Calculated properties

PET-OMAD-S+D3(BJ) (machine-learned potential) gives SnSiC2 [P63mc] (-1.6% biaxial strain in the (0001) plane) an E_strain of 8.143 meV per atom and a mean biaxial stress (tension positive) of -6.582 GPa.
DFT-PBE predicts that FeB-type TiSi [Pnma] (-1.5% biaxial strain in the (001) plane) has a longest Si–neighbour distance in the first coordination sphere of 2.756 Å and a (001) out-of-plane strain of 0.770 %.
MACE-MPA-0 (machine-learned potential) predicts that wurtzite SiGe [P63mc] (+2.4% biaxial strain in the (0001) plane) has a mean atomic volume of 23 A^3/atom.
DFT-r2SCAN gives HgIn [R-3m] (+2.4% biaxial strain in the (0001) plane) a calculated bandgap of 0.0 eV. In experiments on unstrained HgIn (R-3m), the band gap is 0 eV (a metal, no gap).
DFT-PBEsol predicts that ZnCo3C [Pm-3m] (no spin) has a lattice parameter a of 3.693 Å, a ρ of 8.378 g cm⁻³ and an avg. NN distance rNN of 2.000 Å.
DFT-PBEsol gives monoclinic Al6AgAuHf4 [No. 12] a formation energy per atom of -0.5 eV per atom.
DFT-PBEsol predicts that NbRuAl2 [I-4m2] has a formation energy per atom of -0.4 eV per atom.
DFT-r2SCAN predicts that tetragonal ordered NbZr0.5Ti0.5O4 [No. 111] has a calculated bandgap of 0.0 eV.